{"formula": "ordered Hf0.5Zr0.5O2", "sg": "Pc, #7", "case": "Y dopant on a Zr site (Y(Zr)), polar orthorhombic phase, Hf and Zr in alternate (001) planes, charge 0, spin 1/2, about C1 symmetry, nucleus: Zr with 7 O at 1.98 to 2.27 Å, 3.12 Å from the atom with the most spin", "xc": "DD-PBE0 on HSE06 geometries", "remark": "a lower, rearranged state exists; the isotropic part is numerically unsure by about 3 MHz; the isotropic part lacks core polarization", "isotropic component of the ⁹¹Zr hyperfine tensor [MHz]": 2.53}